Q: What does DFT (PBE) give for HgZnTe2 (R3m) (remark: doubtful: the gap is so narrow that the bands may be crossed or inverted)?
A: The computed direct gap E_g,dir is 0.052 eV.

Task: estimate the rSCAN result for Re2VAl (F-43m, cubic) (+3% uniaxial deformation along [001]) (remark: doubtful: it includes the strain energy of another functional's geometry).
Answer: E(ε) − E(0) 4.091 meV per atom